DFT results

* monoclinic SbTe2 (space group #12): HSE06+D3(BJ) calculated band gap 0.5 eV
* orthorhombic lanthanum oxide (La2O3) (space group #62): PBEsol static dielectric constant 36; vs measured: La2O3 (hexagonal, P-3m1): static permittivity 30
* tetragonal intermetallic NbAu3 (space group #123): HSE06 elastic Debye temperature 217.4 K
* tetragonal Mg2GeSiP4 (space group #82): AK13 mean electron effective mass 0.78 m_e
* MgPb2SSe2 (space group P3m1): PET-OMat-S (machine-learned potential) volume 26 Å³/atom
* monoclinic intermetallic TaAl5 (space group #8): PBEsol volume 16 Å³/atom
* cubic intermetallic BaCaZnIn (space group #216): SCAN+rVV10 (remark: doubtful: it includes the strain energy of another functional's geometry) formation energy -0.4 eV/atom
* CdMg3Se4 (space group R-3m): LDA volume 21 Å³/atom
* Co4Ti3Al (space group Im-3m): r²SCAN+rVV10 density of states within about 0.2 eV of the Fermi level 0.452 states/eV per atom, spin polarisation near the Fermi level 82.21 %, largest spin moment on one atom 1.163 μB
* orthorhombic SiSn (space group #53): r²SCAN+rVV10 density of states within about 0.2 eV of the Fermi level 0.076 states/eV per atom
* V3CN2 (space group Ima2): PBEsol lowest optical phonon at the zone centre (negative if imaginary) 200.3 cm⁻¹, electron-phonon coupling constant λ 0.279, electrons' mean free path at 300 K 8.110 nm
* tetragonal cadmium tin lead antimonide (Cd2SnPbSb4) (space group #82): HSE06 formation energy 0.0 eV/atom
* CaZnCN (space group P4/nmm): HSE06 (remark: doubtful: it includes the strain energy of another functional's geometry) formation energy -0.1 eV/atom
* orthorhombic tantalum tungsten vanadium carbide (Ta2WVC4) (space group #38): PET-OMat-S (machine-learned potential) volume 11 Å³/atom
* In2Ga2As3Sb (space group R3m): PBEsol elastic constant C33 111.5 GPa, elastic constant C44 26.79 GPa, Poisson's ratio (Hill average) 0.279, Vickers hardness (empirical estimate) 4.463 GPa, longitudinal speed of sound in a polycrystal 4.177 km/s, transverse speed of sound in a polycrystal 2.314 km/s
* monoclinic Ba2SnGeO6 (space group #4): r2SCAN hole mass (harmonic mean over directions) 3.584 m_e, highest zone-centre vibration of the computed cell 794.7 cm⁻¹, energy of mixing from BaGeO3 and BaSnO3 in the P212121 structure 18.52 meV/atom
* tetragonal lead cadmium telluride (Pb6CdTe7) (space group #139): GFN1-xTB (tight binding) volume 30 Å³/atom
* triclinic cesium potassium lithium oxide (Cs3KLi4O4) (space group #1): SevenNet-l3i5 (machine-learned potential) (remark: without LO-TO splitting) highest zone-center phonon frequency 880 cm-1
* YInV2O8 (space group I-4): r2SCAN calculated smallest direct gap 2.514 eV
* monoclinic IF (space group #14): rVV10 mean distance from the F site to its first shell of neighbours 2.244 Å
* monoclinic Sc6Bi3TeSe2 (space group #12): r2SCAN density 6.681 g/cm³, mean distance to the nearest neighbour 2.830 Å, lattice constant a 7.098 Å, lattice constant b 12.28 Å, lattice constant c 7.147 Å, β of the conventional cell 109.3 °
* tetragonal TaNbSi2As2 (space group #99): MS1 volume 16 Å³/atom
* rhombohedral cesium iridium oxide (CsIrO2) (space group #166): MGGAC mean electron effective mass 0.90 m_e
* tetragonal InBSb2 (space group #115), [100] axis strained uniaxially by -2%: PBEsol (remark: without LO-TO splitting) highest zone-center phonon frequency 497 cm-1